Simulation summary

We ran DFT-PBEsol on tetragonal CuIn intermetallic in I4/m and found that its enthalpy of formation is 0.09 eV atom⁻¹. When substitutional scandium on the calcium site (ScCa) in monoclinic BaCaLa₂Rh intermetallic in P2/m (1 in 6) is calculated with PET-OMAD-S (machine-learned potential), the substitution energy is 0.10 eV. When a (101̄1)-oriented surface of rhombohedral HfTi₆Sn₄ intermetallic in R3̄m (4.8 Å film) is calculated with DFT-r2SCAN, the surface energy γ is 1.54 J/m2. We ran r²SCAN+D3(BJ) on Sr6GeN2 in C2/m and found that its enthalpy of formation is -0.61 eV atom⁻¹. We ran HSE12s on the (100) surface of TaNb10 in C2/m (16.2 Å film) and found that its E_vac − EF is 3.97 eV. When a neutral B interstitial in ScPd14Zn in P4/mmm (32-atom cell, from the pure elements) is calculated with DFT-PBEsol, the formation energy is -1.01 eV. We ran DFT-r2SCAN on the hexagonal Ti₄SnC₂P(112̄0) surface in P6̄m2 (4.7 Å film) and found that its avg. NN distance rNN is 2.195 angstrom, its slab thickness between the outermost nuclei is 3.891 angstrom and its minimum atomic pair distance r_min is 1.987 angstrom. We ran r²SCAN+rVV10 on the tetragonal Cr₂TeO₆(001) surface in P4₂/mnm (18.3 Å film) and found that its net spin moment is 0.56 μB per atom.